Relaxed structures from a DFT study of these cases:
- bulk wurtzite ZnO; stress-free
- bulk NiAs-type WN; stress-free
- a shorted capacitor of wurtzite ZnO (0001) between W-ended WN(0001) electrodes; 8 cation planes thick, NiAs-type WN strained to fit the film, single domain

They can include metastable forms, forms that only their symmetry keeps from distorting, and reference structures, such as a clean host or a free molecule. Many lattices were held, and may come from another functional. Learned potentials proposed many of the starting structures, and made any amorphous part.

A periodic stack of film and electrode (16 N, 24 O, 20 W and 24 Zn atoms), relaxed in r2SCAN+rVV10 with its third lattice vector free:
84
Lattice="0 5.5898 0 -4.8409 2.7949 0 -2.4675 1.5598 36.6169" pbc="T T T"
Zn -1.12 2.592 0.121
Zn -0.707 5.592 0.08
O -3.362 5.609 1.888
O -0.158 5.596 1.938
O -1.708 2.799 1.953
Zn -3.355 3.78 2.434
Zn -4.896 6.527 2.579
Zn -1.82 6.513 2.576
O -3.355 3.738 4.464
O -1.743 6.535 4.548
O -4.962 6.541 4.552
Zn -1.754 2.82 5.105
Zn -3.353 5.579 5.129
Zn -4.952 8.414 5.12
O -1.748 2.816 7.098
O -3.358 5.602 7.121
O -4.966 8.407 7.114
Zn -3.352 3.739 7.719
Zn -4.978 6.539 7.699
Zn -1.743 6.546 7.7
O -3.345 3.748 9.711
O -4.98 6.548 9.697
O -1.739 6.564 9.698
Zn -1.738 2.824 10.333
Zn -3.355 5.623 10.262
Zn -4.971 8.414 10.277
O -3.356 5.625 12.255
O -4.97 8.419 12.276
O -1.74 2.829 12.351
Zn -3.384 3.785 12.873
Zn -1.75 6.518 12.875
Zn -4.932 6.57 12.877
O -3.362 3.794 14.887
O -1.753 6.539 14.888
O -4.938 6.559 14.891
Zn -1.739 2.835 15.131
Zn -4.963 8.427 15.527
Zn -3.35 5.631 15.608
O -4.954 8.424 17.449
O -3.338 5.632 17.552
Zn -4.18 4.212 18.662
Zn -1.703 5.626 18.671
Zn -4.186 7.042 18.671
O -1.763 2.833 19.684
W -4.976 5.625 20.941
W -4.978 8.423 20.887
W -2.567 4.237 20.959
W -2.552 7.025 20.964
N -4.178 4.231 22.328
N -1.736 5.623 22.324
N -4.173 7.029 22.291
N -1.746 2.83 22.398
W -2.585 4.265 23.833
W -4.941 5.659 23.83
W -2.607 6.977 23.838
W -4.951 8.393 23.841
N -5.797 4.235 25.195
N -3.368 2.816 25.27
N -5.79 7.027 25.279
N -3.376 5.621 25.367
W -2.545 4.153 26.735
W -5.059 5.583 26.73
W -2.489 7.055 26.74
W -5.011 8.483 26.74
N -4.184 7.01 28.121
N -4.176 4.235 28.198
N -6.602 8.409 28.188
N -6.611 5.61 28.274
W -2.572 4.252 29.639
W -4.986 5.636 29.637
W -2.618 6.984 29.654
W -4.953 8.389 29.654
N -5.797 4.199 31.139
N -3.396 2.82 31.155
N -5.796 7.033 31.169
N -3.386 5.619 31.255
W -4.998 5.62 32.547
W -4.989 8.412 32.546
W -2.567 4.223 32.552
W -2.571 7.011 32.562
O -3.383 2.828 33.79
O -5.788 4.22 33.812
O -5.794 7.02 33.814
Zn -3.353 5.621 34.813
